First-principles data

| Compound | Symmetry | Case | Theory | Result |
|---|---|---|---|---|
| Ga2In4Se3Te3 | P3m1 | -2.4% equibiaxial strain in (0001) | rev-vdW-DF2 | volume 30.2 A^3/atom |
| Co7Pd2 | P-31m | - | GGA-PBEsol | volume 11.5 A^3/atom |
| O4TiV | I41md | - | GGA-PBEsol | volume 10.0 A^3/atom |
| AlCuGaNi | F-43m | - | HSE | elastic stiffness c44 99.81 GPa; ν_H 0.342 |